Formula & Symmetry & System & Method & Remark & Result \\
\hline
rutile TiO2 & P42/mnm & interstitial H, charge 0, spin 1/2, about C1 symmetry, nucleus: O with 3 Ti at 1.88 to 1.98 Å, 1.98 Å from the atom with the most spin & r2SCAN on HSE06 geometries & - & quadrupole coupling eQVzz/h of ¹⁷O 1.07 MHz; net spin on the atom (in its Voronoi cell) 0.014 electrons \\
homogeneous gas-phase silylation step MoO2Cl2 + Si2H6 → MoO2(SiH3)Cl + SiH3Cl & - & - & ωB97X-D3(BJ) & a species has a lower, rearranged form & reaction entropy at 298 K and 1 bar 14.4 J/(mol K); zero-point contribution to the reaction enthalpy 0.9 kJ/mol \\
amorphous In-Ga-Zn-O (In:Ga:Zn = 1:3:2) & - & O atom (bonded to 1 In and 2 Ga; 1.63 Å from the defect) at an O vacancy holding two H (charge +2; as one H on metal and a hydroxyl; the missing O was bonded to 2 In and 1 Ga; nearest metals Ga at 1.9 Å, In at 2.1 Å, In at 2.2 Å, Ga at 3.2 Å and Ga at 3.2 Å) & HSE06 on r2SCAN geometries & such values missed their lab check; a learned potential made the glass & quadrupole coupling C_Q of ¹⁷O 4.06 MHz \\
bare Cu(111) & - & reaction Hf(OtBu)4 → Hf(OtBu)3* + OtBu* (Hf(OtBu)4 = tetrakis(tert-butoxo)hafnium) at a full inhibitor layer of butanethiol (bound by BuSH → C4H9S* + ½ H2; 6.1 per nm²), less one molecule per cell,, 1.48 nm² cell & optB88-vdW//r2SCAN+rVV10 & not checked against measurements; a surface atom is drawn up, over an unknown barrier; from a constrained structure, not a true saddle & transition-state energy (relative to the separated reactants) 3.14 eV; activation barrier (from the adsorbed state) 4.37 eV; shift of the transition-state energy by the inhibitor (inhibited less uninhibited surface, each at its best site) 3.90 eV \\
amorphous InGaZnO4 of low density (5.24 g/cm³) & - & Ga atom (bonded to 4 O at 1.80 to 1.89 Å), defect-free, quenched sample 7 & r2SCAN & such values missed their lab check; a learned potential made the glass & quadrupole coupling C_Q of ⁷¹Ga 23.8 MHz; field-gradient asymmetry η 0.59 \\
unsupported (112) nanosheet comprising 8 cationic layers of t-Hf0.5Zr0.5O2 (P42/nmc) & - & indexed on a 3.6 × 3.6 × 5.2 Å cell, Hf and Zr in alternate planes, with 3 × (O replaced by NH) on each face per 37 Å² cell & HSE06 on r2SCAN+rVV10 geometries & not checked against measurements; sensitive to the arrangement of H; the k-mesh can miss a band edge & electron affinity (from the bulk band edge, mean of both faces) 0.22 eV \\
aqueous species AuCl4⁻ & - & square planar, singlet & ωB97M-V/SMD//B3LYP-D4 with no outer waters & - & intrinsic atomic orbital charge on Au 1.10 e; mean intrinsic atomic orbital charge per Cl ligand -0.53 e \\
Σ57 (774)[1-10] symmetric tilt grain boundary in bcc W & - & - & r2SCAN & this method missed its lab check & grain boundary energy 2.937 J/m²; excess volume per area 0.30 Å \\
amorphous W39Si23N38 with one added W atom & - & relaxed from the largest voids, mean over sites & PBEsol on r2SCAN geometries & the same calculation in r2SCAN missed its lab check; a learned potential made the glass; the glass settled further at some sites; other atoms move most in some hops; single hops understate the barrier to diffusion & barrier of the easiest single hop 2.21 eV; solution energy at the easiest hop's saddle (against bulk W) 2.31 eV \\
substrate-free film comprising 8 (111) cation planes of the cubic ZrO2 crystal (P-43m) & - & bare, held to its symmetry & one-shot HSE06 on r2SCAN+rVV10 orbitals and geometries & not checked against measurements & energy of the crystal that it was cut from relative to the bulk monoclinic (P21/c) phase 126.6 meV per cation \\
splitting of a free NbOBr3 molecule into neutral NbBr3 and O fragments & - & - & ωB97M-V//ωB97X-D3(BJ) & not checked against measurements; unsure, as CCSD(T) disagrees & bond dissociation energy at 0 K 7.27 eV \\
surface reaction IrF_ad → Ir_ad + F_ad on I/Ir(111) (I precoverage 2.9 atoms nm⁻²) & - & 1.03 nm² cell & rev-vdW-DF2 & this method missed its lab check on clean surfaces' barriers & activation barrier from the adsorbed reactant 1.29 eV; reverse activation barrier from the separately adsorbed products 0.45 eV; energy of the transition state less that on the clean surface, both relative to the gas -0.03 eV \\